Computed values

orthorhombic Cr-Mn compound Cr₃Mn in No. 71 was studied in r2SCAN, where its states at the Fermi level equals 0.62 per eV per atom.
orthorhombic TlAgTe (thallium silver telluride) in No. 62 was studied in r2SCAN+rVV10, where its elastic constant (C44) equals 20.1 GPa, its elastic constant (C55) equals 13.4 GPa and its elastic constant (C66) equals 15.7 GPa.